Computed values

crystal, case, method, remark, result
"GeH(SiH3)2–SiH3 + H3O⁺(aq) (Ge–Si acid hydrolysis, SiGe cluster model)", "3 additional explicit water molecules, 1 M etchant, direct pathway without adduct formation", r2SCAN-D4/SMD//B3LYP-D4, this method missed its lab check; the change with temperature is unreliable; ωB97M-V's barriers for Ge and SiGe are far above those from measured etch rates, "log10 of the Eyring rate per bond in s⁻¹ (80 °C, 1 mol/L of etchant) -17.6; log10 of the Eyring rate per bond in s⁻¹ (160 °C, 1 mol/L of etchant) -13.6"
Sn-N bond breaking by aqueous H3PO4 etchant on surface-oxidized Sn nitride (surface cluster model SnF3-NHSn(OH)3), "microsolvated by 3 extra waters, 1 mol/L etchant, metal binds the entering ligand first", PBE0-D3(BJ)/SMD//B3LYP-D4, "this method missed its lab check; the change with temperature is unreliable; the metal has fewer neighbors than in many solids, so may react far more easily than its film; the metal may hold too few waters; ωB97M-V's barriers on metals are below measured ones; forms with a further bridge, which can be much lower, were left out", "log10 of the Eyring rate per bond in s⁻¹ (80 °C, 1 mol/L of etchant) -2.0; log10 of the Eyring rate per bond in s⁻¹ (160 °C, 1 mol/L of etchant) 0.7"
Hf–O bond cleavage in Hf(OH)3-OHf(OH)3 (a cluster model of HfO2) by HF together with H3O⁺ in aqueous solution, "extra explicit H2O: 3, etchant: 1 mol/L, preassociated, pathway: metal binds incoming ligand first", r2SCAN-D4/SMD//B3LYP-D4, "this method missed its lab check; the change with temperature is unreliable; the metal has fewer neighbors than in many solids, so may react far more easily than its film; the metal may hold too few waters; ωB97M-V's barriers on metals are below measured ones; forms with a further bridge, which can be much lower, were left out", "log10 of the Eyring rate per bond in s⁻¹ (80 °C, 1 mol/L of preassociated etchant) 5.5"
aqueous cleavage of the Ge-Ge bond of Ge(GeH3)3-GeH3 (a cluster model of germanium) by HF with H3O⁺, "3 additional explicit waters, 1 M preassociated etchant, dissociative mechanism", LC-ωPBE-D3(BJ)/SMD//B3LYP-D4, this method missed its lab check; the change with temperature is unreliable; ωB97M-V's barriers for Ge and SiGe are far above those from measured etch rates, "log10 of the Eyring rate per bond in s⁻¹ (80 °C, 1 mol/L of preassociated etchant) -14.3"
hydrolysis of the Si–Si bond in the SiGe cluster model SiF3-Si(SiH3)2GeH3 in aqueous solution, "extra explicit H2O: 3, medium: pure water, mechanism: associative", PBE0-D3(BJ)/SMD//B3LYP-D4, this method missed its lab check; the change with temperature is unreliable, "log10 of the Eyring rate per bond in s⁻¹ (80 °C, in pure water) 0.9; log10 of the Eyring rate per bond in s⁻¹ (160 °C, in pure water) 1.6"
aqueous-phase oxidation by H2SO5 of the Si-H bond in silicon modeled as a Si(SiH3)F2-H cluster, "3 extra waters included explicitly, relative to the preassociated etchant at 1 M, multistep oxidation path", PBE0-D3(BJ)/SMD//B3LYP-D4, this method missed its lab check; the change with temperature is unreliable, "log10 of the Eyring rate per bond in s⁻¹ (80 °C, 1 mol/L of preassociated etchant) -0.7; log10 of the Eyring rate per bond in s⁻¹ (130 °C, 1 mol/L of preassociated etchant) -0.2"
"Si(SiH3)3-Br + OH⁻ (Si-Br cleavage in water, cluster model of halogen-etched Si)", "2 additional explicit water molecules, 1 M etchant, direct pathway without adduct formation", ωB97M-V/C-PCM//B3LYP-D4, "this method missed its lab check; the change with temperature is unreliable; rough, as its top isn't a saddle", "log10 of the Eyring rate per bond in s⁻¹ (80 °C, 1 mol/L of etchant) 6.6"
H3O⁺-mediated hydrolytic cleavage of the Si–Si bond in the silicon model cluster SiH(SiH3)F-SiH3 in aqueous acid, "associative pathway, 3 additional explicit waters, etchant concentration 1 mol/L", DLPNO-CCSD(T)/CBS//B3LYP-D4 plus ωB97M-V/SMD solvation, "this method missed its lab check; the change with temperature is unreliable; probably too high, as the hydronium must stay beside the bond", "log10 of the Eyring rate per bond in s⁻¹ (80 °C, 1 mol/L of etchant) -14.7; log10 of the Eyring rate per bond in s⁻¹ (160 °C, 1 mol/L of etchant) -11.6"
the aqueous oxidation of the Si-Si bond of Si(SiH3)(OH)2-SiH3 (a cluster model of silicon) by HO2⁻, "6 further explicit waters, etchant at 1 mol/L, multistep oxidation", ωB97M-V/C-PCM//B3LYP-D4, this method missed its lab check; the change with temperature is unreliable, "log10 of the Eyring rate per bond in s⁻¹ (80 °C, 1 mol/L of etchant) 7.3"
water-induced Ge–O bond scission in the SiGe-oxide model cluster Ge(OH)F2-OSiH3 in aqueous media, "extra explicit H2O: 3, medium: pure water, mechanism: associative", ωB97M-V/C-PCM//B3LYP-D4, this method missed its lab check; the change with temperature is unreliable, "log10 of the Eyring rate per bond in s⁻¹ (80 °C, in pure water) 8.2; log10 of the Eyring rate per bond in s⁻¹ (160 °C, in pure water) 7.5"
Si–N scission by H3PO4(aq) at SiF2-NH in cyclo-SiF2NH(SiH2NH) (Si3N4 cluster model), "associative pathway, 3 additional explicit waters, etchant concentration 1 mol/L", r2SCAN-D4/SMD//B3LYP-D4, this method missed its lab check; the change with temperature is unreliable; ωB97M-V's Si-N barriers are far below those from measured etch rates, "log10 of the Eyring rate per bond in s⁻¹ (80 °C, 1 mol/L of etchant) 7.1; log10 of the Eyring rate per bond in s⁻¹ (160 °C, 1 mol/L of etchant) 6.5"
aqueous H2SO5 oxidation of the Si-C bond in a Si(OH)F2-CH3 cluster representing low-k SiCOH, "3 extra waters included explicitly, relative to the preassociated etchant at 1 M, multistep oxidation path", ωB97M-V/C-PCM//B3LYP-D4, "this method missed its lab check; the change with temperature is unreliable; B3LYP-D4 and ωB97M-V disagree, so the saddle may be misplaced; probably too high, as this functional overestimates saddles with a long O-O bond", "log10 of the Eyring rate per bond in s⁻¹ (80 °C, 1 mol/L of preassociated etchant) -12.4; log10 of the Eyring rate per bond in s⁻¹ (130 °C, 1 mol/L of preassociated etchant) -10.4"
hydrolysis of the Si–Cl bond in Si(SiH3)3–Cl (a cluster model of halogen-etched silicon) in aqueous solution, "extra explicit H2O: 4, medium: pure water, mechanism: associative", ωB97M-V/C-PCM//B3LYP-D4, this method missed its lab check; the change with temperature is unreliable, "log10 of the Eyring rate per bond in s⁻¹ (80 °C, in pure water) 6.3; log10 of the Eyring rate per bond in s⁻¹ (160 °C, in pure water) 5.9"
the aqueous cleavage of the Ti-N bond of TiF3-NHTi(OH)3 (a cluster model of the oxidised surface of a nitride of Ti) by HF with H3O⁺, "3 further explicit waters, etchant at 1 mol/L, its parts already together, a path on which the metal first binds the new group", PBE0-D3(BJ)/SMD//B3LYP-D4, "this method missed its lab check; the change with temperature is unreliable; the metal has fewer neighbors than in many solids, so may react far more easily than its film; the metal may hold too few waters; ωB97M-V's barriers on metals are below measured ones; forms with a further bridge, which can be much lower, were left out", "log10 of the Eyring rate per bond in s⁻¹ (80 °C, 1 mol/L of preassociated etchant) 7.2"
the aqueous cleavage of the Si-Ge bond of Si(GeH3)(OH)2-GeH3 (a cluster model of SiGe) by OH⁻, "6 further explicit waters, etchant at 1 mol/L, associative path", PBE0-D3(BJ)/SMD//B3LYP-D4, this method missed its lab check; the change with temperature is unreliable; ωB97M-V's barriers for Ge and SiGe are far above those from measured etch rates, "log10 of the Eyring rate per bond in s⁻¹ (80 °C, 1 mol/L of etchant) 3.5"
the aqueous cleavage of the Si-O bond of Si(OH)2F-OH by H2PO4⁻, "3 further explicit waters, etchant at 1 mol/L, associative path", PBE0-D3(BJ)/SMD//B3LYP-D4, this method missed its lab check; the change with temperature is unreliable, "log10 of the Eyring rate per bond in s⁻¹ (80 °C, 1 mol/L of etchant) 7.4; log10 of the Eyring rate per bond in s⁻¹ (160 °C, 1 mol/L of etchant) 6.6"
Ge-Ge bond oxidation of GeH(GeH3)2-GeH3 (germanium cluster model) by peracetic acid with HF in aqueous solution, "3 additional explicit water molecules, 1 M preassociated etchant, single-step oxidation", PBE0-D3(BJ)/SMD//B3LYP-D4, "this method missed its lab check; the change with temperature is unreliable; B3LYP-D4 and ωB97M-V disagree, so the saddle may be misplaced; ωB97M-V's barriers for Ge and SiGe are far above those from measured etch rates", "log10 of the Eyring rate per bond in s⁻¹ (80 °C, 1 mol/L of preassociated etchant) -7.1"
Ga–O bond cleavage in Ga(OH)F(H2O)-OGa(OH)2(H2O) (a cluster model of Ga2O3) by H3PO4 in aqueous solution, "microsolvated by 3 extra waters, 1 mol/L etchant, metal binds the entering ligand first", PBE0-D3(BJ)/SMD//B3LYP-D4, "this method missed its lab check; the change with temperature is unreliable; the metal has fewer neighbors than in many solids, so may react far more easily than its film; the metal may hold too few waters; ωB97M-V's barriers on metals are below measured ones; forms with a further bridge, which can be much lower, were left out", "log10 of the Eyring rate per bond in s⁻¹ (80 °C, 1 mol/L of etchant) 5.6; log10 of the Eyring rate per bond in s⁻¹ (160 °C, 1 mol/L of etchant) 6.9"
Si–N bond rupture upon NH3 attack on the silicon nitride model compound Si(OH)3-NH2 in aqueous media, "associative pathway, 3 additional explicit waters, etchant concentration 1 mol/L", PBE0-D3(BJ)/SMD//B3LYP-D4, this method missed its lab check; the change with temperature is unreliable; ωB97M-V's Si-N barriers are far below those from measured etch rates, "log10 of the Eyring rate per bond in s⁻¹ (80 °C, 1 mol/L of etchant) 3.8"
the aqueous cleavage of the Ge-Ge bond of Ge(OGeH3)3-GeH3 (a cluster model of germanium under its native oxide) by HF2⁻, "3 further explicit waters, etchant at 1 mol/L, associative path", ωB97M-V/C-PCM//B3LYP-D4, "this method missed its lab check; the change with temperature is unreliable; rough, as its top isn't a saddle; ωB97M-V's barriers for Ge and SiGe are far above those from measured etch rates", "log10 of the Eyring rate per bond in s⁻¹ (80 °C, 1 mol/L of etchant) -10.7"
Si–Ge bond cleavage in Si(GeH3)3-GeH3 (SiGe cluster model) by HF2⁻ and NH4⁺ in aqueous solution, "3 additional explicit water molecules, 1 M preassociated etchant, direct pathway without adduct formation", LC-ωPBE-D3(BJ)/SMD//B3LYP-D4, this method missed its lab check; the change with temperature is unreliable; ωB97M-V's barriers for Ge and SiGe are far above those from measured etch rates, "log10 of the Eyring rate per bond in s⁻¹ (80 °C, 1 mol/L of preassociated etchant) -8.0"
"In(OH)2(H2O)–AsH2 + H2O (aqueous In–As cleavage, InAs cluster model)", "1 additional explicit water molecule(s), neat water, hydrolysis pathway", ωB97M-V/C-PCM//B3LYP-D4, "this method missed its lab check; the change with temperature is unreliable; the metal has fewer neighbors than in many solids, so may react far more easily than its film; the metal may hold too few waters; ωB97M-V's barriers on metals are below measured ones", "log10 of the Eyring rate per bond in s⁻¹ (80 °C, in pure water) -5.0; log10 of the Eyring rate per bond in s⁻¹ (160 °C, in pure water) -2.8"
rupture of the W–O bond of WO2(OH)-OWO2OH (a molecular model of WO3) on attack by acetic acid in water, "microsolvated by 3 extra waters, 1 mol/L etchant, metal binds the entering ligand first", LC-ωPBE-D3(BJ)/SMD//B3LYP-D4, "this method missed its lab check; the change with temperature is unreliable; the metal has fewer neighbors than in many solids, so may react far more easily than its film; the metal may hold too few waters; ωB97M-V's barriers on metals are below measured ones; forms with a further bridge, which can be much lower, were left out", "log10 of the Eyring rate per bond in s⁻¹ (80 °C, 1 mol/L of etchant) 6.2"
Si–N bond cleavage in water of the SiON model cluster Si(OSiH3)2(NH2)–NHSiH3 by HF2⁻ accompanied by NH4⁺, "reactants plus 3 explicit H2O, preformed etchant complex conc. 1 M, associative mechanism", ωB97M-V/C-PCM//B3LYP-D4, "this method missed its lab check; the change with temperature is unreliable; probably overstates the barrier, as another protonated group would leave first; ωB97M-V's Si-N barriers are far below those from measured etch rates", "log10 of the Eyring rate per bond in s⁻¹ (80 °C, 1 mol/L of preassociated etchant) 4.1"
aqueous cleavage of the Si-Sb bond of SiF3-SbH2 (a cluster model of antimony-doped silicon) by F⁻, "associative pathway, 3 additional explicit waters, etchant concentration 1 mol/L", ωB97M-V/C-PCM//B3LYP-D4, "this method missed its lab check; the change with temperature is unreliable; rough, as its top isn't a saddle", "log10 of the Eyring rate per bond in s⁻¹ (80 °C, 1 mol/L of etchant) 5.0"
the aqueous cleavage of the Si-N bond of Si(OH)3-NHSi(NH2)3 (a cluster model of silicon nitride) by H3PO4, "3 further explicit waters, etchant at 1 mol/L, associative path", PBE0-D3(BJ)/SMD//B3LYP-D4, this method missed its lab check; the change with temperature is unreliable; ωB97M-V's Si-N barriers are far below those from measured etch rates, "log10 of the Eyring rate per bond in s⁻¹ (80 °C, 1 mol/L of etchant) 3.9; log10 of the Eyring rate per bond in s⁻¹ (160 °C, 1 mol/L of etchant) 5.7"
aqueous Zr-O scission with HF2⁻ as the etching species (Zr(OH)3-OZr(OH)3 cluster for ZrO2), "microsolvated by 2 extra waters, 1 mol/L etchant, metal binds the entering ligand first", r2SCAN-D4/SMD//B3LYP-D4, "this method missed its lab check; the change with temperature is unreliable; the metal has fewer neighbors than in many solids, so may react far more easily than its film; the metal may hold too few waters; ωB97M-V's barriers on metals are below measured ones; forms with a further bridge, which can be much lower, were left out", "log10 of the Eyring rate per bond in s⁻¹ (80 °C, 1 mol/L of etchant) 4.5"
aqueous cleavage of the Ti-N bond of Ti(OOH)(OH)2-NHTi(OH)3 (a cluster model of titanium nitride in peroxide) by HO2⁻ (keeping its O-O bond), "microsolvated by 3 extra waters, 1 mol/L etchant, metal binds the entering ligand first", ωB97M-V/C-PCM//B3LYP-D4, "this method missed its lab check; the change with temperature is unreliable; the metal has fewer neighbors than in many solids, so may react far more easily than its film; the metal may hold too few waters; ωB97M-V's barriers on metals are below measured ones; forms with a further bridge, which can be much lower, were left out", "log10 of the Eyring rate per bond in s⁻¹ (80 °C, 1 mol/L of etchant) 8.0"
the aqueous cleavage of the Sn-O bond of Sn(OH)F2-OSn(OH)3 (a cluster model of SnO2) by acid hydrolysis with H3O⁺, "3 further explicit waters, etchant at 1 mol/L, hydrolysis", r2SCAN-D4/SMD//B3LYP-D4, "this method missed its lab check; the change with temperature is unreliable; the metal has fewer neighbors than in many solids, so may react far more easily than its film; the metal may hold too few waters; ωB97M-V's barriers on metals are below measured ones; forms with a further bridge, which can be much lower, were left out", "log10 of the Eyring rate per bond in s⁻¹ (80 °C, 1 mol/L of etchant) 3.5; log10 of the Eyring rate per bond in s⁻¹ (160 °C, 1 mol/L of etchant) 5.1"
aqueous cleavage of the Si-O bond of Si(CH3)2-O in the ring Si(CH3)2O(SiH2O) (a cluster model of a low-k organosilicate) by H3PO4, "associative pathway, 3 additional explicit waters, etchant concentration 1 mol/L", LC-ωPBE-D3(BJ)/SMD//B3LYP-D4, this method missed its lab check; the change with temperature is unreliable, "log10 of the Eyring rate per bond in s⁻¹ (80 °C, 1 mol/L of etchant) 3.6; log10 of the Eyring rate per bond in s⁻¹ (160 °C, 1 mol/L of etchant) 3.5"
aqueous-phase acid hydrolysis by H3O⁺ of the Si–O linkage in titanium silicate modeled as the cluster SiF3-OTi(OH)3, "associative pathway, 3 additional explicit waters, etchant concentration 1 mol/L", ωB97M-V/C-PCM//B3LYP-D4, "this method missed its lab check; the change with temperature is unreliable; the metal has fewer neighbors than in many solids, so may react far more easily than its film; the metal may hold too few waters; forms with a further bridge, which can be much lower, were left out", "log10 of the Eyring rate per bond in s⁻¹ (80 °C, 1 mol/L of etchant) 6.2; log10 of the Eyring rate per bond in s⁻¹ (160 °C, 1 mol/L of etchant) 5.6"
the aqueous cleavage of the Si-N bond of Si(NH2)3-NHSiH3 (a cluster model of silicon nitride) by water (helped by H3PO4), "3 further explicit waters, etchant at 1 mol/L, associative path", r2SCAN-D4/SMD//B3LYP-D4, "this method missed its lab check; the change with temperature is unreliable; probably overstates the barrier, as another protonated group would leave first; a lower path may exist; ωB97M-V's Si-N barriers are far below those from measured etch rates", "log10 of the Eyring rate per bond in s⁻¹ (80 °C, 1 mol/L of etchant) 7.7; log10 of the Eyring rate per bond in s⁻¹ (160 °C, 1 mol/L of etchant) 8.9"